With hybrid DFT (HSE06), we obtain for a neutral Sb-on-Cu antisite (site 1 of 2) in Pd5Cu2Sb [Fmmm] (32-atom cell) an electronic DOS in a window of about ±0.4 eV centered on the Fermi energy of 0.307 states/eV per atom.

Calculations on neutral antisite Cu on the Ge sublattice in Cu5Ge [C2/m, no. 12] (simulation box of 36 atoms) with DFT (r2SCAN) yield an electronic DOS in a window of about ±0.4 eV centered on the Fermi energy of 0.299 states/eV per atom.

Calculations on Sn-site As in Cr3Si-type Mo3Sn (As doping level: 12.5%) with DFT (PBEsol) yield an electronic DOS in a window of about ±0.4 eV centered on the Fermi energy of 0.575 states/eV per atom.

With AM05, we obtain for Ca4Cd3CuO8 [I4/mmm, no. 139] an electronic DOS in a window of about ±0.4 eV centered on the Fermi energy of 0.168 states/eV per atom.

Calculations on Ca-site Sr (next to 6 Au and 2 Pd) in Ca6PdAu5 [C2/m, no. 12] (1 in every 18 substituted) with DFT (r2SCAN) yield an electronic DOS in a window of about ±0.4 eV centered on the Fermi energy of 0.552 states/eV per atom.

Calculations on Ti2SnS4Te2 [Cm, no. 8] with vdW-DF3-opt1 yield an electronic DOS in a window of about ±0.4 eV centered on the Fermi energy of 0.324 states/eV per atom.

With optB88-vdW, we obtain for Sn substituting for Ir in IrAl3 [P63/mmc] (25% Sn) an electronic DOS in a window of about ±0.4 eV centered on the Fermi energy of 0.231 states/eV per atom.

Calculations on Zn-site Ni (next to 4 Al and 8 Zn) in Zn3Al [P4/mmm, no. 123] (1 in every 24 substituted) with DFT (PBEsol) yield an electronic DOS in a window of about ±0.4 eV centered on the Fermi energy of 0.284 states/eV per atom.

Calculations on N substituting for O (site 2 of 2) in WV2O6 [P42/mnm] (4.17% N) with OFR2 yield an electronic DOS in a window of about ±0.4 eV centered on the Fermi energy of 0.399 states/eV per atom, a near-E_F spin polarization of 92.97 %, a net spin magnetisation per cell of 15 Bohr magnetons and a maximum spin magnetic moment on a single atom of 1.736 Bohr magnetons.

Calculations on Ag5InSn [P4/mmm, no. 123] with r²SCAN+D3(BJ)-ATM yield an electronic DOS in a window of about ±0.4 eV centered on the Fermi energy of 0.357 states/eV per atom.

Calculations on Sc15MoN16 [Im-3m, no. 229] with DFT-LDA yield an electronic DOS in a window of about ±0.4 eV centered on the Fermi energy of 0.197 states/eV per atom.

With SOGGA, we obtain for Y-site La (site 3 of 3) in ordered Mg0.5Zn1.5Y [P-3m1, no. 164] (1 in every 12 substituted) an electronic DOS in a window of about ±0.4 eV centered on the Fermi energy of 0.534 states/eV per atom.

Calculations on ZrReSe4 [P-1, no. 2] with vdW-DF3-opt1 yield an electronic DOS in a window of about ±0.4 eV centered on the Fermi energy of 0.490 states/eV per atom.

With hybrid DFT (HSE06), we obtain for Ti-site Sn in CsCl-type TiRu (1 in every 16 substituted) an electronic DOS in a window of about ±0.4 eV centered on the Fermi energy of 0.122 states/eV per atom.

With DFT (PBEsol), we obtain for Al-site Cd in AgCu2AlS4 [I-42m, no. 121] (1 in every 4 substituted) an electronic DOS in a window of about ±0.4 eV centered on the Fermi energy of 0.629 states/eV per atom.

With r²SCAN+rVV10, we obtain for Se-site S (site 4 of 4) in TiMoSe2Te2 [P3m1, no. 156] (1 in every 12 substituted) an electronic DOS in a window of about ±0.4 eV centered on the Fermi energy of 0.404 states/eV per atom.